DFT results

formula  case  functional  remark  average initial-state O 1s core-level binding energy shift relative to the same atoms in the defect-free structure [eV]
a-InGaZnO₄ (cooling rate 3 K/ps)  12 O atoms (those within 4 Å of the defect) at interstitial H (charge -1; as H on metal; nearest metals Zn at 1.7 Å, In at 2.0 Å, Ga at 2.4 Å, Zn at 3.0 Å and Ga at 3.1 Å)  r²SCAN  not checked against measurements; a learned potential made the glass; usually not the lowest form at this charge; without the cell's charged background, about 0.2 eV higher per unit of positive charge  -0.27